Simulation summary

Compound & Symmetry & System & Functional & Remark & Result \\
\hline
Ta-Nb-Pt compound Ta₂Nb₃Pt & Cmmm & - & HSE06 hybrid DFT & - & calculated band gap 0.00 eV \\
AuCuS (gold copper sulfide) & Cmcm & on the lattice of AgCuS & r2SCAN+D4 & doubtful: the gap is so narrow that the bands may be crossed or inverted & calculated band gap 0.04 eV \\
Sn₂GeS₆ & R3̄ & - & rev-vdW-DF2 & - & formation energy -0.44 eV per atom \\
RbKMg₂BiSb & Aem2 & - & SevenNet-0 (machine-learned potential) & - & volume 35.6 Å³ per atom \\